r2SCAN meta-GGA run on m-hafnia, pair made of a nitrogen substitutional on oxygen and a vacant oxygen site, 4-fold Hf-coordinated O site (mean distance 2.20 Å) and 3-fold Hf-coordinated O site (mean distance 2.08 Å), total magnetic moment 1 μB for q = 0 and 0 μB for q = -1, metastable configuration for q = -1 (remark: the host also self-traps holes; such barriers missed their lab check, and real ones can be far lower) finished: classical thermal barrier for hole capture from the 1D configuration-coordinate model, starting charge state -1 = 2.09 eV, non-radiative hole-capture barrier by Marcus theory, starting from charge state -1 = 2.20 eV